Computed values

crystal & case & method & remark & result \\
\hline
Mg impurity in a Σ3 [1-10](112) symmetric tilt boundary of FCC Ir & solute coverage 1.38 atoms/nm² & RPBE & the same calculation in r2SCAN missed its lab check & ΔE_seg of the lowest-energy segregation site vs. the most stable bulk Ir site (negative = favourable) -0.08 eV \\
diffusive transport of hafnium along the Ir(111)/TiN(111) coincidence interface (TiN terminated by Ti) & surface cell ratio 16:13, misorientation 13.9°, ε1 = 0.8% and ε2 = 0.8% in TiN & DFT-PBEsol & the same calculation in r2SCAN missed its lab check; an idealized interface; metastable, as the host can rebuild around the defect & segregation energy, E_seg, with respect to the most stable bulk site in Ir (negative for attraction) -0.01 eV \\
diffusion of Ti along the Ir(111)–α-quartz SiO2(0001) coincidence boundary, SiO2 being O-terminated & surface cell ratio 13:4, misorientation 13.9°, ε1 = -0.4% and ε2 = -0.4% in SiO2 & RPBE & the same calculation in r2SCAN missed its lab check; an idealized interface & segregation energy, E_seg, with respect to the most stable bulk site in Ir (negative for attraction) -2.36 eV \\